Simulation summary

When the reaction Hf(OH)2* + 2 F* → Hf vacancy + HfF2(OH)2(g) at a top Hf atom (originally bonded to 6 F; already out on the surface, 6.3 Å from its lattice site) on F-terminated m-HfO2(-111) (18.3 F nm⁻²) (with surface reconstruction, 1.31 nm² surface cell) is calculated with RPBE//r²SCAN+rVV10 (remark: not checked against measurements; the surface has many rebuilt forms, and lower ones may exist; the surface is metastable, as it has a lower form), the desorption energy of the etching product is 0.27 eV.

We ran HSE06-D3(BJ)//r²SCAN+rVV10 on the reaction Hf(HCOO)* + 3 F* → Hf vacancy + HfF3(HCOO)(g) at a top Hf atom (originally bonded to 6 F) on amorphous HfOF2 (a-HfOF2) (surface unit cell of 1.39 nm²) (remark: not checked against measurements; one site of one small amorphous model) and found that its desorption energy of the etching product is 3.07 eV.

We ran r²SCAN+rVV10 on the reaction In(acnac)2* + F* → In vacancy + InF(acnac)2(g) (acnac = 4-iminopent-2-en-2-olate) at a top In atom (originally bonded to 6 F) on InF3(01-12) surface (surface unit cell of 1.17 nm²) (remark: not checked against measurements; a state may be metastable; crowded by its periodic images) and found that its desorption energy of the etching product is 4.33 eV.

When the reaction MnBr2* → Mn vacancy + MnBr2(g) at a top Mn atom (originally bonded to 5 Cl) on MnCl2(10-14) surface (surface unit cell of 1.58 nm²) is calculated with r²SCAN+rVV10 (remark: not checked against measurements), the desorption energy of the etching product is 2.81 eV.

When the reaction Zr(HCOO)* + 3 F* → ZrF3(HCOO)(g) at the added Zr atom (originally bonded to 6 F) on β-ZrF4(100) with one ZrF4 adunit (surface unit cell of 1.54 nm²) is calculated with HSE06-D3(BJ)//r²SCAN+rVV10 (remark: not checked against measurements), the desorption energy of the etching product is 2.26 eV.

When the reaction Sn(Me2amd)2* + 2 F* → Sn vacancy + SnF2(Me2amd)2(g) (Me2amd = N,N'-dimethylacetamidinate) at a top Sn atom (originally bonded to 6 F) on SnF4(001) surface (surface unit cell of 1.65 nm²) is calculated with HSE06-D3(BJ)//r²SCAN+rVV10 (remark: not checked against measurements), the desorption energy of the etching product is 4.23 eV.

When the reaction Ni(hfac)* → Ni(hfac)(g) at the added Ni atom (originally bonded to 3 Ni) on Ni(111) carrying one adatom (surface unit cell of 1.30 nm²) is calculated with rev-vdW-DF2//r²SCAN+rVV10 (remark: not checked against measurements), the desorption energy of the etching product is 2.65 eV.

When the reaction MgCl2* → Mg vacancy + MgCl2(g) at a top Mg atom (originally bonded to 3 O and 3 F) on fluorinated MgO(111), with 13.1 F per nm² (surface unit cell of 1.22 nm²) is calculated with rev-vdW-DF2//r²SCAN+rVV10 (remark: not checked against measurements; a state may be metastable), the desorption energy of the etching product is 4.37 eV.